{"formula": "monoclinic BeO4PbSi", "sg": "Cc", "xc": "r2SCAN", "density [g cm⁻³]": 5.95, "signed distance to the hull of all other phases (positive above) [meV per atom]": -10, "cohesive energy of the solid [eV/atom]": 5.79}
{"formula": "MgWO4", "sg": "P-1", "xc": "r2SCAN", "density [g cm⁻³]": 5.91, "signed distance to the hull of all other phases (positive above) [meV per atom]": 35, "cohesive energy of the solid [eV/atom]": 6.13, "observed": "MgWO4 (P2/c): density = 6.89 g/cm³"}
{"formula": "tetragonal CuGeInSe4", "sg": "I-4", "xc": "r2SCAN", "density [g cm⁻³]": 5.39, "signed distance to the hull of all other phases (positive above) [meV per atom]": -2, "cohesive energy of the solid [eV/atom]": 3.35}
{"formula": "Sc2GeS", "sg": "I41/amd", "xc": "r2SCAN", "density [g cm⁻³]": 4.15, "signed distance to the hull of all other phases (positive above) [meV per atom]": 0, "DOS(EF) [per eV per atom]": 0.15}
{"formula": "tetragonal CsI2Tl", "sg": "P4/mmm", "xc": "r²SCAN+rVV10", "density [g cm⁻³]": 5.90, "signed distance to the hull of all other phases (positive above) [meV per atom]": 20, "cohesive energy of the solid [eV/atom]": 2.73}
{"formula": "monoclinic P2S7Sn", "sg": "C2", "xc": "r2SCAN", "density [g cm⁻³]": 2.41, "signed distance to the hull of all other phases (positive above) [meV per atom]": 15, "cohesive energy of the solid [eV/atom]": 3.38}
{"formula": "tetragonal SbTeTh", "sg": "P4/nmm", "xc": "r2SCAN", "density [g cm⁻³]": 8.80, "signed distance to the hull of all other phases (positive above) [meV per atom]": -45, "cohesive energy of the solid [eV/atom]": 4.80, "DOS(EF) [per eV per atom]": 0.40}
{"formula": "La3NpO8", "sg": "C2/c", "xc": "r2SCAN", "density [g cm⁻³]": 7.28, "signed distance to the hull of all other phases (positive above) [meV per atom]": 20, "cohesive energy of the solid [eV/atom]": 6.66}
{"formula": "monoclinic BiCsI4O12", "sg": "Cc", "xc": "r²SCAN+rVV10", "density [g cm⁻³]": 5.69, "cohesive energy of the solid [eV/atom]": 3.10}
{"formula": "monoclinic MgMo2O8Zn", "sg": "C2/m", "xc": "r2SCAN", "density [g cm⁻³]": 4.24, "signed distance to the hull of all other phases (positive above) [meV per atom]": 8, "cohesive energy of the solid [eV/atom]": 5.33}
{"formula": "cubic NiSeSi", "sg": "P213", "xc": "r2SCAN", "density [g cm⁻³]": 5.96, "cohesive energy of the solid [eV/atom]": 4.24}
{"formula": "orthorhombic Ag2BaBi2", "sg": "Cmmm", "xc": "r2SCAN", "density [g cm⁻³]": 8.54, "signed distance to the hull of all other phases (positive above) [meV per atom]": 61, "cohesive energy of the solid [eV/atom]": 2.89, "DOS(EF) [per eV per atom]": 0.41}
{"formula": "rhombohedral B2C2Hf3", "sg": "R-3m", "xc": "r2SCAN", "density [g cm⁻³]": 12.09, "signed distance to the hull of all other phases (positive above) [meV per atom]": 36, "cohesive energy of the solid [eV/atom]": 7.71, "DOS(EF) [per eV per atom]": 0.15}
{"formula": "cubic F6Na3Rh", "sg": "Fm-3m", "xc": "r²SCAN+rVV10", "density [g cm⁻³]": 3.51, "signed distance to the hull of all other phases (positive above) [meV per atom]": 113, "cohesive energy of the solid [eV/atom]": 3.94}
{"formula": "orthorhombic AlCaCu4", "sg": "Cmmm", "xc": "BEEF-vdW", "density [g cm⁻³]": 5.46, "DOS(EF) [per eV per atom]": 0.49}
{"formula": "LiVSe2", "sg": "P63/mmc", "xc": "r2SCAN", "density [g cm⁻³]": 5.01, "signed distance to the hull of all other phases (positive above) [meV per atom]": 47, "cohesive energy of the solid [eV/atom]": 3.94}
{"formula": "monoclinic Cs2Ge2S5", "sg": "C2/c", "xc": "r²SCAN+rVV10", "density [g cm⁻³]": 3.39, "signed distance to the hull of all other phases (positive above) [meV per atom]": -43, "cohesive energy of the solid [eV/atom]": 3.74}
{"formula": "monoclinic B2O6RbTa", "sg": "Cm", "xc": "r2SCAN", "density [g cm⁻³]": 4.49, "signed distance to the hull of all other phases (positive above) [meV per atom]": -4, "cohesive energy of the solid [eV/atom]": 6.59}
{"formula": "rhombohedral BaO3Pb2", "sg": "R-3m", "xc": "r2SCAN", "density [g cm⁻³]": 6.94, "signed distance to the hull of all other phases (positive above) [meV per atom]": 181, "cohesive energy of the solid [eV/atom]": 4.33}
{"formula": "rhombohedral HoO6Pb2Sb", "sg": "R-3", "case": "NSP calculation", "xc": "r2SCAN", "density [g cm⁻³]": 9.26}
{"formula": "monoclinic Te4Zr3", "sg": "Pm", "xc": "r²SCAN+D4", "density [g cm⁻³]": 6.87, "signed distance to the hull of all other phases (positive above) [meV per atom]": 44, "DOS(EF) [per eV per atom]": 0.23}
{"formula": "Ti2WMoS10", "sg": "Pmn21", "xc": "rev-vdW-DF2", "density [g cm⁻³]": 4.39}
{"formula": "orthorhombic I2O5Sc2Sr3", "sg": "Cmcm", "xc": "r²SCAN+rVV10", "density [g cm⁻³]": 4.85, "signed distance to the hull of all other phases (positive above) [meV per atom]": 3, "cohesive energy of the solid [eV/atom]": 5.79}
{"formula": "tetragonal BC2Sc3", "sg": "P4/mmm", "xc": "r2SCAN", "density [g cm⁻³]": 3.42, "signed distance to the hull of all other phases (positive above) [meV per atom]": 151, "cohesive energy of the solid [eV/atom]": 6.14, "DOS(EF) [per eV per atom]": 0.44}